Mg2PdO4 (space group Cmmm)
functional: r²SCANh
computed largest energy gap near the Fermi level: 3.026 eV
computed HOMO-LUMO gap: 3.026 eV

Au1 Cu1 Mg1 Y1 (110) (space group No. 216), 7.1 Å thick
functional: r2SCAN meta-GGA
vacuum work function: 3.30 eV

Cd1 Hg1 Se3 Te1 Zn2 (space group No. 6)
functional: HSE06 hybrid DFT
computed band gap Eg: 0.79 eV

Fe1 Ni2 Pd8 (space group No. 12)
functional: DFT (PBEsol)
volume per atom: 13.7 Å³ per atom

Ir1 O4 Ru1 (010) (space group No. 65), 6.3 Å thick
functional: DFT-LDA
vacuum work function: 6.17 eV

Ag3Cu (space group P4/mmm), (110) surface, 8.0 Å film
functional: r²SCAN+SOC
vacuum work function: 4.16 eV

Au1 Ca2 Pt1 (space group No. 38), neutral Pt antisite on the Au site (Pt_Au), relative to the pure elements, supercell of 24 atoms
functional: DFT (PBEsol)
formation enthalpy: -0.08 eV

Zr8C5N3 (space group R-3m), B substituting for C (site 2 of 3), 1 in 10
functional: r2SCAN meta-GGA
N(E) within ~0.4 eV of EF: 0.222 states/eV per atom

Cl4 F2 Rb2 V1 (110) (space group No. 12), 11.2 Å thick
functional: DFT (PBEsol)
ionization potential (IP): 5.48 eV

Ca1 P2 Pd4 (space group No. 136)
functional: DFT (PBEsol)
softest optical mode frequency at q = 0 (negative if unstable): 68.03 cm-1

CeNbO4 (cerium niobate) (space group No. 15), (010) slab, 5.6 Å thick
functional: HSE06 hybrid DFT
remark: doubtful
EA: 2.21 eV

F6 Fr2 W1 (space group No. 225), neutral Fr self-interstitial (Fr_i), supercell of 36 atoms
functional: revTPSS
remark: doubtful: the average over energy may be far from the value at the Fermi level itself, and can even change the other way
N(E) within ~0.4 eV of EF: 0.907 states/eV per atom

Al4 Mo1 Ni2 Ti1 (space group No. 25), neutral Mo antisite on the Ti site (Mo_Ti), relative to the pure elements, supercell of 32 atoms
functional: HSE06 hybrid DFT
remark: doubtful: it includes the strain energy of another functional's geometry
formation enthalpy: 0.63 eV

V2CoPd (space group P4/mmm), (110) surface, 5.5 Å film
functional: MS-PBEl
N(E) within ~0.2 eV of EF: 1.046 states/eV per atom

SnHg3Se4 (space group Pmn21)
functional: r2SCAN meta-GGA
electron band mass: 0.30 mₑ

ZrVO4 (space group P2/c), neutral Zr vacancy, 24-atom cell, from the pure elements
functional: r2SCAN meta-GGA
formation enthalpy: 8.95 eV

N6 Nb3 Ti1 Zr2 (space group No. 156), neutral N monovacancy (V_N) (site 5 of 6), relative to the pure elements, supercell of 48 atoms
functional: HSE06 hybrid DFT
remark: doubtful: it includes the strain energy of another functional's geometry
formation enthalpy: 2.76 eV

Nb12 Ta1 Ti2 (space group No. 87)
functional: DFT (PBEsol)
N(E) within ~0.4 eV of EF: 1.429 states/eV per atom
G_VRH: 33.94 GPa
polycrystalline Young's modulus (Hill): 95.59 GPa
elastic constant C11: 229.6 GPa
elastic constant C12: 157.8 GPa
elastic constant C13: 134.0 GPa

PbO2 (lead dioxide) (space group No. 62), (100) slab, 16.3 Å thick
functional: HSE06 hybrid DFT
remark: doubtful: this k-mesh is coarse for a metal
ionization potential (IP): 7.82 eV

Al2 As2 B5 N5 (space group No. 160), substitutional P impurity at the N site (P_N) (site 4 of 5), x_P = 20%
functional: r2SCAN meta-GGA
N(E) within ~0.4 eV of EF: 0.087 states/eV per atom

HfV2MoO6 (space group R3)
functional: r2SCAN meta-GGA
volume per atom: 10.8 Å³ per atom

Sn1 Zr3 (111) (space group No. 221), 10.2 Å thick
functional: r²SCAN+SOC
N(E) within ~0.2 eV of EF: 1.087 states/eV per atom

Ba2HgAsBi (space group Cmc21)
functional: DFT (PBEsol)
unit-cell edge length a: 4.775 Å
b-axis length: 17.25 Å
c-axis lattice parameter: 8.367 Å
volumetric mass density: 7.317 g/cm³
average nearest-neighbor distance: 3.013 Å
minimum atomic pair distance r_min: 2.795 Å

MoN (molybdenum mononitride) (space group No. 194), substitutional Ge impurity at the Mo site (Ge_Mo) (site 1 of 2), 1-in-16 replacement
functional: vdW-DF3-opt1
remark: doubtful: it includes the strain energy of another functional's geometry
substitution energy: 3.08 eV

Ni1 Pt3 Si4 Sr2 (space group No. 115)
functional: r2SCAN meta-GGA
computed band gap Eg: 0.00 eV

Cs2 I6 Po1 (111) (space group No. 225), 6.8 Å thick
functional: r2SCAN meta-GGA
surface energy: 0.06 J/m^2

Ag2 Br1 Cl1 (010) (space group No. 42), 5.9 Å thick
functional: r2SCAN meta-GGA
ionization potential (IP): 6.22 eV

K2 Pb1 Se4 Sn2 (010) (space group No. 12), 8.3 Å thick
functional: DFT-LDA
computed minimum direct energy gap: 1.295 eV

Co1 Sc1 (110) (space group No. 221), 6.5 Å thick
functional: r2SCAN meta-GGA
average nearest-neighbor distance: 2.656 Å
vertical distance between the film's topmost and bottommost nuclei: 4.362 Å
minimum atomic pair distance r_min: 2.625 Å

Au2 Ti1 Zn2 (space group No. 63)
functional: r²SCAN-L
N(E) within ~0.2 eV of EF: 0.418 states/eV per atom

Ag2Au7Cu (space group Pm)
functional: HSE06 hybrid DFT
volume per atom: 17.1 Å³ per atom

Au3 Bi1 Sr2 (space group No. 69), neutral Sr monovacancy (V_Sr) (13-fold site), supercell of 36 atoms
functional: HSE03
N(E) within ~0.4 eV of EF: 0.215 states/eV per atom